Simulation summary

an unsupported (100) nanosheet comprising 6 cationic layers of orthorhombic Pca21-Hf0.5Zr0.5O2 (polar axis c, Hf and Zr in alternate planes, 1×2 cell, bare, doped with 1 N for O and 1 F for O per 51 Å² cell, dopants in the outermost cation layer at the face with the lower vacuum level before doping) was studied in PBEsol on r²SCAN+rVV10 geometries (remark: not checked against measurements; the doped film is only metastable), where its solution energy (taking up HF and NH3 and giving off H2O) equals 0.985 eV per N and its change on doping in the vacuum-level step (face with the higher vacuum level before doping minus face with the lower vacuum level before doping) equals 0.36 eV.